SrZnSb (space group C2/m) by HSE06 => theoretical electronic band gap 0.72 eV
RbK2CdH5 (space group I4/mcm) by r2SCAN shifted to the HSE06 gap => direct-transition absorption onset at α = 1 × 10⁴ cm⁻¹ 4.39 eV, theoretical absorption edge offset above E_g 0.07 eV, direct-transition absorption onset at α = 10 × 10⁴ cm⁻¹ 5.09 eV, direct absorption coefficient at 589 nm 0.00 per μm, maximum theoretical PV efficiency for a 0.5-micrometer-thick absorber (direct absorption only) 0.0 %
InAlCrF6 (space group C2) by r2SCAN+U => electron density-of-states effective mass 9.3 m0, 300 K effective density of conduction-band states N_C 7.1e+20 per cm³, ΔE to next CB (same spin) 0.48 eV, energy of the opposite-spin conduction band minimum above the CBM 0.40 eV, hole mass 27 m0, hole DOS effective mass 13 m0
LiThAsO (space group P4/nmm) by r2SCAN => mean Li Bader volume 3.5 Å^3, mean Th Bader volume 19.6 Å^3, mean As Bader volume 35.6 Å^3, mean O Bader volume 11.9 Å^3